- manganese trifluoride (No. 136): r²SCAN+U shifted to the HSE06 gap n(0) 1.69, electronic part of the relative permittivity (ε<sub>el</sub>) 2.85, refractive index at 589 nm 1.76, static electronic birefringence 0.010, birefringence at 589 nm 0.055, Abbe's number 9.9
- CsLiThF<sub>6</sub> (cesium lithium thorium fluoride) (No. 149): r²SCAN shifted to the HSE06 gap n(0) 1.42, electronic part of the relative permittivity (ε<sub>el</sub>) 2.03, refractive index at 589 nm 1.43, static electronic birefringence 0.013, birefringence at 589 nm 0.013, Abbe's number 84
- Na2CdGeF8 (Cmmm): r²SCAN shifted to the HSE06 gap n(0) 1.41, electronic part of the relative permittivity (ε<sub>el</sub>) 1.99, refractive index at 589 nm 1.42, static electronic birefringence 0.029, birefringence at 589 nm 0.031, Abbe's number 85
- KMnBr2Cl (P4/mmm): r²SCAN+U+rVV10 shifted to the HSE06 gap n(0) 1.82, electronic part of the relative permittivity (ε<sub>el</sub>) 3.29, refractive index at 589 nm 1.86, static electronic birefringence 0.037, birefringence at 589 nm 0.044, Abbe's number 28
- (H<sub>3</sub>O)Cl·H<sub>2</sub>O (No. 14): r²SCAN+rVV10 shifted to the HSE06 gap n(0) 1.56, electronic part of the relative permittivity (ε<sub>el</sub>) 2.45, refractive index at 589 nm 1.58, static electronic birefringence 0.029, birefringence at 589 nm 0.030, Abbe's number 61
- ramsdellite manganese(IV) oxide: r²SCAN+U shifted to the HSE06 gap n(0) 2.58, electronic part of the relative permittivity (ε<sub>el</sub>) 6.64, refractive index at 589 nm 2.75, static electronic birefringence 0.293, birefringence at 589 nm 0.323, Abbe's number 12 [experiment: MnO2 (pyrolusite, P42/mnm): refractive index 2.4 (at 589 nm)]
- CuCsPo (No. 12): r²SCAN shifted to the HSE06 gap+SOC n(0) 2.66, electronic part of the relative permittivity (ε<sub>el</sub>) 7.05, refractive index at 589 nm 2.81, static electronic birefringence 0.686, birefringence at 589 nm 0.651, direct absorption onset at α = 1 μm⁻¹ 0.73 eV
- FeSr<sub>2</sub>SbO<sub>6</sub> (No. 12): r²SCAN+U shifted to the HSE06 gap n(0) 2.02, electronic part of the relative permittivity (ε<sub>el</sub>) 4.08, refractive index at 589 nm 2.08, static electronic birefringence 0.018, birefringence at 589 nm 0.020, Abbe's number 22
- PdRb<sub>4</sub>Si<sub>2</sub>O<sub>7</sub> (No. 2): r²SCAN shifted to the HSE06 gap n(0) 1.64, electronic part of the relative permittivity (ε<sub>el</sub>) 2.68, refractive index at 589 nm 1.66, static electronic birefringence 0.132, birefringence at 589 nm 0.152, Abbe's number 38
- Pb<sub>3</sub>P<sub>2</sub>S<sub>8</sub> (No. 198): r²SCAN shifted to the HSE06 gap+SOC n(0) 2.65, electronic part of the relative permittivity (ε<sub>el</sub>) 7.00, refractive index at 589 nm 2.90, direct absorption onset at α = 1 μm⁻¹ 2.62 eV, computed E<sub>onset</sub> − E<sub>g</sub> 0.04 eV, direct absorption onset at α = 10 μm⁻¹ 2.92 eV
- triclinic C14H13CoNO7 (P-1): r²SCAN+rVV10 shifted to the HSE06 gap n(0) 1.74, electronic part of the relative permittivity (ε<sub>el</sub>) 3.03, refractive index at 589 nm 1.78, static electronic birefringence 0.196, birefringence at 589 nm 0.215, Abbe's number 27
- C<sub>6</sub>N<sub>4</sub>S<sub>2</sub>Cl<sub>2</sub> (No. 14): r²SCAN+rVV10 shifted to the HSE06 gap n(0) 2.22, electronic part of the relative permittivity (ε<sub>el</sub>) 4.93, refractive index at 589 nm 1.90, static electronic birefringence 0.602, birefringence at 589 nm 0.430, direct absorption onset at α = 1 μm⁻¹ 1.79 eV
- CeMgInCl<sub>6</sub> (cerium magnesium indium chloride) (No. 163): r²SCAN+U shifted to the HSE06 gap n(0) 1.68, electronic part of the relative permittivity (ε<sub>el</sub>) 2.83, refractive index at 589 nm 1.71, static electronic birefringence 0.014, birefringence at 589 nm 0.014, Abbe's number 41
- K<sub>8</sub>Sb<sub>2</sub>Te (No. 71): r²SCAN+rVV10 shifted to the HSE06 gap n(0) 2.36, electronic part of the relative permittivity (ε<sub>el</sub>) 5.55, refractive index at 589 nm 2.87, static electronic birefringence 0.039, birefringence at 589 nm 0.215, direct absorption onset at α = 1 μm⁻¹ 1.41 eV
- Rb4Au2ICl (P2/m): r²SCAN+rVV10 shifted to the HSE06 gap n(0) 1.88, electronic part of the relative permittivity (ε<sub>el</sub>) 3.55, refractive index at 589 nm 1.99, static electronic birefringence 0.021, birefringence at 589 nm 0.044, Abbe's number 11
- CsAgCo2Cl8 (P1): r²SCAN+U+rVV10 shifted to the HSE06 gap n(0) 2.21, electronic part of the relative permittivity (ε<sub>el</sub>) 4.90, static electronic birefringence 0.177, birefringence at 589 nm 1.547, direct absorption onset at α = 1 μm⁻¹ 1.71 eV, computed E<sub>onset</sub> − E<sub>g</sub> 0.02 eV
- NH4N5 (Pcca): r²SCAN+rVV10 shifted to the HSE06 gap n(0) 1.63, electronic part of the relative permittivity (ε<sub>el</sub>) 2.66, refractive index at 589 nm 1.65, static electronic birefringence 0.206, birefringence at 589 nm 0.215, Abbe's number 56
- BeCaB<sub>2</sub>O<sub>5</sub> (No. 14): r²SCAN shifted to the HSE06 gap n(0) 1.68, electronic part of the relative permittivity (ε<sub>el</sub>) 2.82, refractive index at 589 nm 1.69, static electronic birefringence 0.020, birefringence at 589 nm 0.020, Abbe's number 79
- Na<sub>5</sub>H<sub>7</sub>Se<sub>4</sub>O<sub>18</sub> (No. 2): r²SCAN shifted to the HSE06 gap n(0) 1.60, electronic part of the relative permittivity (ε<sub>el</sub>) 2.56, refractive index at 589 nm 1.62, static electronic birefringence 0.032, birefringence at 589 nm 0.033, Abbe's number 56
- MoBaTeO<sub>5</sub>F<sub>2</sub> (No. 14): r²SCAN shifted to the HSE06 gap n(0) 1.99, electronic part of the relative permittivity (ε<sub>el</sub>) 3.97, refractive index at 589 nm 2.06, static electronic birefringence 0.124, birefringence at 589 nm 0.157, Abbe's number 21
- BaGd2PdO5 (P4/mbm): r²SCAN shifted to the HSE06 gap n(0) 2.18, electronic part of the relative permittivity (ε<sub>el</sub>) 4.75, refractive index at 589 nm 2.24, static electronic birefringence 0.070, birefringence at 589 nm 0.085, Abbe's number 28
- monoclinic MnH2C6O4S (C2/c): r²SCAN+rVV10 shifted to the HSE06 gap n(0) 1.81, electronic part of the relative permittivity (ε<sub>el</sub>) 3.29, refractive index at 589 nm 1.86, static electronic birefringence 0.393, birefringence at 589 nm 0.443, Abbe's number 22
- Cs<sub>3</sub>Tb<sub>2</sub>YSe<sub>6</sub> (cesium terbium yttrium selenide) (No. 12): r²SCAN+rVV10 shifted to the HSE06 gap n(0) 2.28, electronic part of the relative permittivity (ε<sub>el</sub>) 5.20, refractive index at 589 nm 2.42, static electronic birefringence 0.069, birefringence at 589 nm 0.097, Abbe's number 11
- Li2Ga7 (Cm): r²SCAN shifted to the HSE06 gap n(0) 4.90, electronic part of the relative permittivity (ε<sub>el</sub>) 24.0, refractive index at 589 nm 5.84, static electronic birefringence 0.223, birefringence at 589 nm 0.394, direct absorption onset at α = 1 μm⁻¹ 0.92 eV